Calculated properties

Compound & Symmetry & Theory & E_mix (ref. Cs4MgAs2 and Cs4MgP2, both R-3m) [meV per atom] \\
\hline
rhombohedral MgCs4AsP & R3m & r2SCANh & 0.614 \\